Simulation summary

rhombohedral HgZnO2 (R-3m, #166), -1.6% biaxial strain parallel to (10-10); r2SCAN meta-GGA (remark: doubtful: a label or description may not fit the structure that was computed); theoretical band gap: 1.17 eV
tetragonal Ti4O5 (I4/m, #87), -2% biaxial strain parallel to (100); PBEsol+DMFT; theoretical band gap: 0.00 eV